DFT results

Sc4CP2 (space group Pbam), (010) surface, 15.5 Å film; vdW-DF3-opt2; work function: 3.22 eV
TiAgIn (11-20) surface (space group P63/mmc), 4.6 Å film; HSE12s; work function: 4.33 eV
LaAl2Si2 (space group I4/mmm), neutral lanthanum vacancy (V_La), 45-atom cell, from the pure elements; PBEsol; defect formation energy: 3.08 eV
Nb6CN5 (space group P-6m2), bismuth at the niobium position (Bi_Nb) (site 1 of 3), 1 in 24; r2SCAN; density of states within about 0.4 eV of the Fermi level: 0.276 states/eV per atom
CoPd3 (space group P63/mmc); r2SCAN-L (remark: doubtful: it includes the strain energy of another functional's geometry); energy of mixing from Co and Pd in the P63/mmc structure: 30.52 meV/atom
IrZn8, (100) film, about 8 Å thick ({110} on the underlying cubic axes), with Cd for the outermost Zn; r2SCAN (remark: doubtful); density of states within about 0.2 eV of the Fermi level: 0.326 states/eV per atom
CaFeC (100) surface (space group P4/nmm), 12.0 Å film; HSE06 (remark: doubtful: it includes the strain energy of another functional's geometry); surface energy: 1.47 J/m²
CrRh2Co (space group I4/mmm), neutral rhodium-on-chromium antisite (Rh_Cr), 32-atom cell; PBEsol+DMFT; largest lasting moment of a d shell in the paramagnet: 1.615 μB; largest instantaneous moment of a d shell: 2.643 μB
beta-Y2Si2O7 (space group C2/m), cadmium at the silicon position (Cd_Si), 1 in 6; PBEsol; substitution energy: 10.80 eV
KCuH2 (110) surface (space group C2/m), 8.3 Å film; PBEsol; electron affinity: 1.71 eV
Au2Ag3 (space group R-3m); PBEsol; energy of formation: -0.04 eV per atom
Pb4SnTe5 (100) surface (space group Immm), 4.5 Å film; r2SCAN; mean distance to the nearest neighbour: 3.019 Å; distance between the film's outermost nuclei: 2.275 Å; shortest distance between two atoms: 2.963 Å
VFe2Ni3 (space group P4/mmm); PBEsol; lattice constant a: 2.474 Å; lattice constant c: 10.74 Å; density: 8.552 g/cm³; mean distance to the nearest neighbour: 2.474 Å; mean distance from Ni to its 12 nearest neighbours: 2.494 Å
Rb5AgO2Te (space group P4/mmm), Zn substituting for Ag, 1 in 4; r2SCAN; lattice constant a: 5.673 Å; lattice constant c: 9.581 Å; mean distance from the doped site to its 2 nearest neighbours: 1.759 Å; change in volume per atom: 0.391 %
PbCl2-type EuCl2 (010) surface, 6.6 Å film; vdW-DF2; net moment: 2.33 μB per atom
AuAg2 (100) surface (space group Immm), 10.0 Å film; PBEsol; surface energy: 1.21 J/m²
La2Cu2AlGa5 (space group Amm2); MACE-MPA-0 (machine-learned potential); bulk modulus: 72 GPa
La4GaSn3 (space group Pmm2), zinc at the tin position (Zn_Sn) (site 2 of 3), 1 in 12; PBEsol; density of states within about 0.4 eV of the Fermi level: 0.943 states/eV per atom
Zr2CoGa3 (10-10) surface (space group P63/mmc), 9.0 Å film; PBEsol; surface energy: 1.69 J/m²
MgCu3S2Te2 (space group C2); HSE06; calculated band gap: 0.00 eV
Ag2Cu7 (space group C2/m), neutral copper vacancy (V_Cu) (next to 4 Ag and 7 Cu), 27-atom cell; r2SCAN+rVV10; density of states within about 0.4 eV of the Fermi level: 0.288 states/eV per atom
Ti6AuAs2 (space group P31m), neutral titanium vacancy (V_Ti) (6-fold site), 27-atom cell, from the pure elements; r2SCAN; defect formation energy: 1.58 eV
Al2BP3, (100) film, about 7 Å thick (on the ordered crystal's own axes), with N for the outermost P; r2SCAN; calculated band gap: 0.94 eV
V7Ni6 (space group R-3m); HSE06; density of states within about 0.4 eV of the Fermi level: 0.809 states/eV per atom